Calculated properties

At the DD-r2SCAN level, a vacancy–vacancy defect pair (V$_\text{O}$–V$_\text{O}$) in m-hafnium oxide (on O bonded to 4 Hf at 2.20 Å on average and O bonded to 4 Hf at 2.20 Å on average, magnetization 0 μB per cell at charge -2 and 1 μB per cell at charge -3) (remark: the spin is unsure; a lower electronic state was found; such values missed their lab check) shows a vertical photoionization energy for electron emission from charge state -3 of 1.05 eV.
According to DD-r2SCAN, a substitutional N impurity at the O site in HfZrO$_4$ (HZO) (Pc) (O position, neighbour shell 1 Hf + 2 Zr averaging 2.11 Å, spin moment 0 μB at q = +3, 1 μB at q = +2, metastable at q = +2) (remark: it has rearranged away from the named sites; a lower electronic state was found; the host also self-traps holes; such values missed their lab check) has a Franck-Condon photoionization energy for hole release from charge +3 of 5.66 eV.